Calculated properties

1. the reaction BHOH* → BOH* + H* on Mo(321): rev-vdW-DF2 (remark: not checked against measurements) energy of reaction with all species adsorbed separately -0.31 eV
2. reaction Al(N(CH3)3)* → Al* + N(CH3)3* on Al-terminated γ-TiAl(110): rev-vdW-DF2 (remark: this method puts whole depositions too far uphill) energy of reaction with all species adsorbed separately 0.25 eV
3. clean (0001) surface of ruthenium, reaction [C4H9S]* + AlMe3 → Me* + [C4H9S]AlMe2 (AlMe3 = trimethylaluminium) at a full inhibitor layer of butanethiol (bound by BuSH → C4H9S* + ½ H2; 5.7 per nm²), surface cell area 1.57 nm²: r²SCAN+rVV10 (remark: not checked against measurements) reaction energy from the separated reactants to the adsorbed products 0.98 eV, ΔE, separated reactants → separated products 2.07 eV
4. non-crystalline SiO<sub>2</sub> with 4.1 surface OH groups per square nanometer, reaction [CH3O3S]* + Ru(EtCp)2 → EtCp* + [CH3O3S]Ru(EtCp) (Ru(EtCp)2 = bis(ethylcyclopentadienyl)ruthenium) at a full inhibitor layer of methanesulfonic acid (bound by MeSO3H + OH* → CH3SO3* + H2O; 3.4 per nm²), less one molecule per cell,, surface cell area 1.45 nm²: HSE06-D3(BJ)//r²SCAN+rVV10 (remark: not checked against measurements; one patch of a glass that a learned potential made; the slab has a lower form) reaction energy from the separated reactants to the adsorbed products 2.28 eV, ΔE, separated reactants → separated products 2.83 eV